Calculated properties

Compound & Symmetry & Case & Method & Volume per atom [Å³/atom] \\
\hline
BaAl2TiO6 & R32, no. 155 & 4 GPa & revPBE & 11.0 \\